Computed values

Compound, Symmetry, Method, Mean atomic volume [Å³/atom]
RbNaCu2O4, "P-1, no. 2", r2SCAN+rVV10, 14.6